Pd_Ti in C49-TiSi2(021) (Si termination, site depth 1.0 Å), a < c < b axis convention / rev-vdW-DF2 (remark: this method missed its lab check on pure metals; the real surface would probably be partly covered by its own adatoms) / Pd-for-Ti substitution energy vs. solid palladium and titanium: 1.10 eV / segregation energy relative to the equivalent site 4.5 Å below the surface (negative if this site is favored): -1.33 eV